Calculated properties

r2SCAN+rVV10 run on C8H9NS in P21/c, No. 14 finished: pressure derivative of the band gap = -7.5 meV/GPa, theoretical derivative of the band gap with respect to ln V = 0.09 eV, theoretical dE_g^dir/d ln V = 0.04 eV, K = 11.8 GPa